wurtzite gallium nitride (P6_3mc, #186), Be_Ga-V_Ga complex, net spin 2 μB at charge 0 and 3 μB at charge -1 by HISS (remark: the same atoms are lower as another defect; may be a broken-symmetry spin state; the spin is unsure) -> mass-weighted displacement ΔQ between the charge states (0/-1) 1.96 amu^½ Å, largest displacement of an atom between the charge states (0/-1) 0.17 Å
clean C54-TiSi2(001), F atom (bonded to C, and to Ti of the surface) of intact adsorbed octafluorocyclobutane, coverage 0.64 per nm² by r2SCAN ΔSCF on r2SCAN+rVV10 geometries (remark: its lab check passed, but had no case like this; the thin slab distorts; the surface is metastable, as it has a lower form; at best metastable, as a reacted form is lower) -> core-level F 1s binding energy (from the Fermi level, calibrated to one measured line) 688.80 eV
alpha-cristobalite SiO2 (101) surface carrying 4.9 × 10¹⁴ single silanols/cm², band of the C-H stretch of CH2 bonded to C and N (the higher in wavenumber of 2 such; 7 modes per cell) at the reacting site after the step O-H* + Hf(NEt2)4 → O-Hf(NEt2)3* + HNEt2, 1.6 nm² cell by GGA-PBEsol (remark: the product may have lower forms) -> mean length of the stretching bonds 1.110 Å
near-interface V_O, amorphous HfO2 on 1L WSe2, 2.0 Å into the amorphous HfO2 from interface 1, at a site bonded to 3 Hf by TASK (remark: one site in one model; shallow levels aren't counted; the defect moves or rebonds away from this site; includes a wider rearrangement of the stack; a lower structure may be missing) -> stable charge across the gap of monolayer WSe2 2 e
added Mo atom in a-GeO2, charge 0, mean over cells' lowest sites by r²SCAN (remark: not checked against measurements; a learned potential made the glass) -> solution energy (against bulk Mo) 0.20 eV
yttrium at the coincidence-lattice interface of copper (111) with the nitrogen-terminated (111) face of TiN, one solute atom per 0.66 nm², matched at 4:3 surface cells, rotated by 30°, TiN strained by -2.4% and -2.4% by r²SCAN (remark: this method missed its lab check; an idealized interface, with no sites tried inside the TiN; may depend strongly on the coverage; the two sides sheared, so it depends on the coverage) -> Rice-Wang change in the work of separation per solute atom (negative if embrittling) (solute on the TiN fracture surface) -3.26 eV, change in the work of separation per area (solute on the TiN fracture surface) -0.79 J/m²
non-crystalline In–Ga–Zn oxide with [In]:[Ga]:[Zn] = 3:2:1, O atom (bonded to 2 In and 2 Ga; 3.52 Å from the defect) at interstitial H (charge -1; as a hydroxyl; nearest metals Ga at 2.6 Å, In at 2.7 Å, In at 2.8 Å, In at 3.0 Å and In at 3.4 Å) by r²SCAN (remark: such values missed their lab check; a learned potential made the glass; it may ionize in a larger cell; metals trap two of the electrons, and in HSE06 such forms are almost never as stable as charge +1) -> quadrupole coupling C_Q of ¹⁷O -2.29 MHz, field-gradient asymmetry η 0.54
reaction Pt(CH3)2(cod)* + H* → Pt(CH3)(cod)* + CH4* on Pt(111), cod: 1,5-cyclooctadiene by optB88-vdW//rev-vdW-DF2 (remark: the same calculation in rev-vdW-DF2 missed its lab check) -> activation barrier from the separately adsorbed reactants 0.82 eV